reaction Al(C2H5)2(acac)* → Al(C2H5)(acac)* + C2H5* on Al/Rh-terminated RhAl(110), acac: acetylacetonate by harmonic transition-state theory on RPBE//rev-vdW-DF2 (remark: DFT didn't follow the whole path; the reactant is unbound in this method, so this means little) → log10 k_fwd (s⁻¹) at 200 °C 6.1, log10 k_fwd (s⁻¹) at 300 °C 7.1, log10 k_fwd (s⁻¹) at 400 °C 7.8
O-site N dopant in a-InGaZnO4 (270 K/ps quench), at an O site originally bonded to Zn at 1.93 Å, In at 2.06 Å, In at 2.13 Å by DFT-r2SCAN (remark: a learned potential made the glass; not checked against measurements, and a related check on crystals missed; a single hole may be bound too weakly; one site in one model; includes a lasting rearrangement of the glass) → trap depth Ec − Et (+1/0) 0.82 eV, trap level Et − Ev (+1/0) 0.51 eV
Ti2AlC MAX phase (P63/mmc), (0001) top surface, current in that plane and perpendicular to [11-20], single crystal with fully diffuse surfaces by r²SCAN + a Boltzmann size-effect model (remark: not checked against measurements; its bulk resistivity comes from a calculation that missed its lab check) → 295 K resistivity of a 5 nm-thick film 11.7 uOhm cm, 295 K resistivity of a 10 nm-thick film 10.0 uOhm cm, 295 K resistivity of a 20 nm-thick film 9.14 uOhm cm
hydrogen-terminated silicon (100) in the 2×1 reconstruction (one H at each end of every dimer), one impact of a neutral 25 eV He atom, incident along the normal, on a line that passes 1.92 Å from Si 1.2 Å below the top and 0.14 Å from Si 2.5 Å below the top, slab at 0 K, depths below the host's highest atom, negative above it by r²SCAN molecular dynamics (remark: the pseudopotentials make the closest collision's repulsion too low; one trajectory, not a mean) → kinetic energy of the projectile at t = 12.1 fs 9.11 eV, kinetic energy of the projectile at t = 13.1 fs 1.17 eV, kinetic energy of the projectile at t = 18.8 fs 14.14 eV, kinetic energy of the projectile at t = 23.6 fs 15.21 eV, kinetic energy of the projectile at t = 30.8 fs 15.38 eV, kinetic energy of the projectile at t = 35.6 fs 15.48 eV
atomic N adsorbed on hydroxylated bixbyite Y2O3(111), with 3.1 bridging OH per nm², coverage 0.52 per nm² by r²SCAN+rVV10 (remark: a bond of the surface opens) → q_ads (Bader, net) -0.70 e, vacuum level shift upon adsorption 0.07 eV, magnitude of the net Hirshfeld spin moment on the adsorbate 0.58 Bohr magnetons
(0001) surface of β-Si3N4 bearing 6.0 NH2 and 6.0 NH per square nanometer, band of the N-H stretch of hydrogen-bonded NH bonded to two Si (the higher in wavenumber of 2 such; one mode per cell) at the reacting site after the step N-H* + Si(nPr)Cl3 → N-Si(nPr)Cl2* + HCl, 1.5 nm² cell by rev-vdW-DF2 (remark: such values missed their lab check in r2SCAN+rVV10; the product may have lower forms) → harmonic wavenumber 3165 cm⁻¹
N vacancy at the 180° domain wall on (21-30) in wurtzite AlN, an IDB* with a kink every 2½ cells, whose step moves those kinks, at +2% biaxial strain across the polar axis, charge +1, one defect per 82 Å² of wall by r²SCAN on r²SCAN+rVV10 geometries (remark: not checked against measurements; uncorrected for its images' field, which can attract the wall) → defect–wall interaction energy, with attraction counted as positive 0.186 eV, abs(ΔE) between the two domains 0.000 eV
Al substituting for Ir at the coincidence interface of IrAl(110) with Ta-terminated WC-type TaN(0001), one antisite atom per 1.14 nm², matched at 9:16 surface cells, rotated by 5.9°, TaN strained by -0.4% and -4.2% by DFT-r2SCAN (remark: not checked against measurements; an idealized interface, with no sites tried inside the TaN; the host has moments that may be an artifact; the conductor would break within itself first) → ΔE_seg (free surface) for an antisite atom moving from a bulk IrAl substitutional site onto the IrAl fracture surface, negative if bound -1.76 eV
unmodified ruthenium (0001), ordered monolayer of the alcohol C18H38O (R-OH → RO* + ½ H2, R = octadecyl), 3.97 molecules per nm², 1 per cell by r²SCAN+rVV10 on rev-vdW-DF2 geometries (remark: not checked against measurements) → average reaction energy per adsorbate (uncoated surface and gas as reference, negative = favourable) -2.36 eV, work function of the bare surface 5.17 eV
monoclinic ZrO2 (P21/c) alloyed with Y and V at 3.12% and 3.12% of the metal sites, respectively, stress-free, one quasi-random Zr30YVO64 cell by DFT-HSE06 (remark: not checked against measurements) → pseudocubic short-axis length 5.153 Å, intermediate axis length of the pseudocubic unit cell 5.180 Å, max(apc, bpc, cpc) 5.351 Å
amorphous ternary oxide containing indium and zinc in a mole ratio of 1 to 2, Zn atom (bonded to 4 O; 3.97 Å from the defect) at an O vacancy holding two H (charge +2; as one H on metal and a hydroxyl; the missing O was bonded to 2 In and 2 Zn; nearest metals Zn at 1.9 Å, In at 2.0 Å, In at 2.3 Å, Zn at 3.0 Å and Zn at 3.5 Å) by HSE06 on r²SCAN geometries (remark: such values missed their lab check; a learned potential made the glass) → C_Q (e²qQ/h) of ⁶⁷Zn 16.4 MHz
amorphous SiBCN network in which 8% of the atoms are hydrogen (simulation cell Si28B24N54C8H10), reaction Si-N + H2O → Si-OH + H-N of one molecule with one Si-N bond, at one 1.71 Å bond picked as typical, with the attacked Si bonded to 3 N and 1 C, and the leaving N to 1 H and 2 Si at angles of 114° and 128° to the bond by r²SCAN+rVV10 (remark: not checked against measurements; the glass is a bond-switching model; this glass's gap and easiest reactions may be those of defects) → pre-reactive complex energy relative to the separated reactants (free molecule and empty glass) -0.69 eV
bare TiN(100), reaction Ru(dmbd)(CO)3 → Ru(dmbd)(CO)2* + CO* (Ru(dmbd)(CO)3 = tricarbonyl(2,3-dimethylbutadiene)ruthenium) at a full inhibitor layer of aniline (bound by aniline → C6H6N* + ½ H2; 4.5 per nm²), less one molecule per cell,, 1.78 nm² cell by r²SCAN+rVV10 (remark: not checked against measurements) → transition-state level, with the zero of energy at the separated reactants 0.64 eV, activation energy Ea referenced to the adsorbed state 1.19 eV, ΔETS, inhibited minus uninhibited surface, each at its best site 1.63 eV, ΔE_rxn (separated reactants → adsorbed products) 0.56 eV
SiH3(NMe2) adsorbed on hydroxylated hexagonal La2O3(0001), with 10.0 OH per nm², coverage 0.83 per nm², intact by r²SCAN+rVV10 (remark: one of several forms of this termination; the surface is metastable, as it has a lower form) → surface deformation energy 0.60 eV, E_def(adsorbate) 1.82 eV, interaction energy between the deformed adsorbate and the deformed surface -3.39 eV, adsorption energy contribution from nonlocal vdW correlation -0.37 eV
dried amorphous SiO2, with strained, exposed Si and 1.4 free OH per nm², Cl atom (in Cl3Si; bonded to Si; one of 3 alike) of reacted SiHCl3 (split into Cl3Si (on O) and H (on Si)), coverage 0.69 per nm² by r²SCAN+rVV10 (remark: one small patch, and a learned potential made the glass; the surface is metastable, as it has a lower form; other products may be lower) → chlorine–silicon bond length 2.02 Å, z − z(top heavy atom of the adsorbate-free surface) 2.6 Å
amorphous In-Ga-Zn oxide (In:Ga:Zn = 4:1:1), O atom (bonded to 2 In and 1 Ga; 2.70 Å from the defect) at interstitial H (charge -1; as H on metal; nearest metals In at 1.8 Å, In at 2.0 Å, In at 2.4 Å, In at 3.2 Å and In at 3.6 Å) by LAK on r²SCAN geometries (remark: such values missed their lab check; a learned potential made the glass; the structure isn't a minimum in HSE06; usually not the lowest form at this charge; includes a lasting rearrangement of the glass) → ¹⁷O QCC (C_Q) 5.40 MHz